Calculated properties

| Compound | Symmetry | Method | Remark | Formation energy [eV/atom] |
|---|---|---|---|---|
| IrRh2V | P4/mmm, no. 123 | HSE06 | doubtful: it includes the strain energy of another functional's geometry | -0.53 |
| T′-La4Ni3O8 | - | HSE06 | - | -2.66 |